First-principles data

## Si(111), with one H on each top Si atom, then modified (H replaced by Cl: 7.8 per nm²), recoil ejection of SiCl from the surface, kick along the outward normal to the group SiCl as a whole, which has 3 Si-Si bonds to the surface and whose Si lies 2.06 Å below the highest atom, 1.15 nm² cell at 0 K, one trajectory after a recoil of 8.435 eV
r2SCAN molecular dynamics results
ΔE<sub>pot</sub> at 140.08 fs: 6.81 eV
ΔE<sub>pot</sub> at 181.07 fs: 6.52 eV